Simulation summary

At the HSE06-D3(BJ)//r2SCAN+rVV10 level, the reaction O-H* + Ti(NEtMe)4 → O-Ti(NEtMe)3* + HNEtMe (first ligand exchange) on α-cristobalite SiO₂(101) with a single-silanol density of 4.9 nm⁻² (in-plane supercell area of 1.63 nm²) shows a computed gap of the thin slab with its surface states (before the step) of 7.75 eV, a highest occupied level of the slab (before the step, relative to vacuum) of -9.20 eV, a lowest unoccupied level of the slab (before the step, relative to vacuum) of -1.44 eV, a computed gap of the thin slab with its surface states (after the step, with any gaseous product gone) of 4.30 eV, a highest occupied level of the slab (after the step, with any gaseous product gone, relative to vacuum) of -5.76 eV and a lowest unoccupied level of the slab (after the step, with any gaseous product gone, relative to vacuum) of -1.47 eV.

According to HSE06-D3(BJ)//r2SCAN+rVV10, the etch step (*N)SiF3 + HF(g) + NH3(g) → *NH + NH3(g) + SiF4(g) (HF breaking the last Si-N back bond, with NH3 as the proton's relay; once the site has reacted with 2 HF; the site also has a dative bond to *NH2) on β-Si3N4(10-10) with 4.5 NH2 and 4.5 NH per nm² (1.32 nm² cell) has a computed gap of the thin slab with its surface states (before the step) of 4.70 eV, a highest occupied level of the slab (before the step, relative to vacuum) of -5.64 eV, a lowest unoccupied level of the slab (before the step, relative to vacuum) of -0.94 eV, a computed gap of the thin slab with its surface states (after the step, with any gaseous product gone) of 4.59 eV, a highest occupied level of the slab (after the step, with any gaseous product gone, relative to vacuum) of -5.48 eV and a lowest unoccupied level of the slab (after the step, with any gaseous product gone, relative to vacuum) of -0.89 eV.

According to HSE06-D3(BJ)//r2SCAN+rVV10, the etch step F2(g) → F (on a further Si and its neighbour Si) + F (on the site's own Si), with the surface's Si-Si parted (the first reaction of F2 near the Si-Si chain bond of (*Si)(*SiH)SiF2; once the site has reacted with 1 HF) on Si(110) surface with each topmost Si atom bonded to one H atom (simulation cell of 1.25 nm²) (remark: its k-points omit Γ, so the gap may be too wide) has a computed gap of the thin slab with its surface states (before the step) of 2.49 eV, a highest occupied level of the slab (before the step, relative to vacuum) of -5.75 eV, a lowest unoccupied level of the slab (before the step, relative to vacuum) of -3.26 eV and a computed gap of the thin slab with its surface states (with the products adsorbed) of 2.34 eV.

At the r2SCAN+rVV10 level, the etch step (*C)3Si• + HF(g) → (*C)3SiF + H(g) (the dangling bond taking F from HF) on 4H-SiC(0001), with one H on each top Si atom (0.98 nm² cell) (remark: on the hexagonally stacked one of this polytype's two terraces) shows a computed gap of the thin slab with its surface states (before the step) of 1.74 eV, a computed gap of the thin slab with its surface states (at the transition state) of 1.92 eV and a computed gap of the thin slab with its surface states (after the step, with any gaseous product gone) of 2.83 eV.

According to HSE06-D3(BJ)//r2SCAN+rVV10, the reaction Ge2H5* + H* → GeH2* + GeH4(g) (elimination from an adsorbed fragment; the group's GeH3 leaves with the other site's H, and its Ge atom bonds to that site) at the two atoms of one dimer (Ge-Ge2H5 and Ge-H) on silicon (001)-2x1 passivated with hydrogen except at the sites involved (in-plane supercell area of 2.36 nm²) (remark: its k-points omit Γ, so the gap may be too wide) has a computed gap of the thin slab with its surface states (before the step) of 2.42 eV, a highest occupied level of the slab (before the step, relative to vacuum) of -5.60 eV and a lowest unoccupied level of the slab (before the step, relative to vacuum) of -3.18 eV.

According to HSE06-D3(BJ)//r2SCAN+rVV10, the etch step NF3(g) → 2 F (each on 1 Al) + NF (on 2 Al and 2 O), with the surface's Al-O formed, and Al-O parted (NF3 breaking its N-F bond) on bare a-Al₂O₃ (simulation cell of 1.11 nm²) (remark: one patch of a glass that a learned potential made) has a computed gap of the thin slab with its surface states (before the step) of 5.36 eV, a highest occupied level of the slab (before the step, relative to vacuum) of -8.05 eV, a lowest unoccupied level of the slab (before the step, relative to vacuum) of -2.69 eV, a computed gap of the thin slab with its surface states (at the transition state) of 2.78 eV and a computed gap of the thin slab with its surface states (with the products adsorbed) of 5.57 eV.

According to r2SCAN+rVV10, the etch step *NH + HI(g) → I (on 1 Al) + *NH-H (HI splitting its H-I bond) on AlN(101̄0) with each surface Al terminated by one F and each surface N by one H (simulation cell of 0.93 nm²) has a computed gap of the thin slab with its surface states (before the step) of 5.27 eV, a computed gap of the thin slab with its surface states (at the transition state) of 3.75 eV and a computed gap of the thin slab with its surface states (with the products adsorbed) of 3.96 eV.

At the HSE06-D3(BJ)//r2SCAN+rVV10 level, the etch step (*N)(*O)2Si(NH2) + HF(g) + H2O(g) → (*N)(*O)SiF(NH2) + *OH + H2O(g) (HF breaking the Si-O back bond, with H2O as the proton's relay) on a-Si₂N₂O slab carrying 1.7 NH₂, 3.4 OH and 3.4 NH per nm² of surface (Si center, neighbors before reaction O (1.63 Å), O (1.64 Å), N (1.71 Å) and N (1.72 Å), scission of the 1.63 Å bond, 1.18 nm² cell) (remark: its edge-sharing tetrahedra may be unusually reactive; one patch of a glass that a learned potential made; one site of one small amorphous model; the surface is metastable, as it has a lower form) shows a computed gap of the thin slab with its surface states (after the step, with any gaseous product gone) of 5.14 eV, a highest occupied level of the slab (after the step, with any gaseous product gone, relative to vacuum) of -6.25 eV and a lowest unoccupied level of the slab (after the step, with any gaseous product gone, relative to vacuum) of -1.11 eV.

At the r2SCAN+rVV10 level, the etch step (*Ge)SiBr3 + HBr(g) → *GeH + SiBr4(g) (HBr breaking the last Si-Ge back bond) on Ge(111) surface with each topmost Ge atom bonded to one H atom (simulation cell of 1.25 nm²) (remark: its k-points omit Γ, so the gap may be too wide) shows a computed gap of the thin slab with its surface states (before the step) of 1.49 eV and a computed gap of the thin slab with its surface states (after the step, with any gaseous product gone) of 1.49 eV.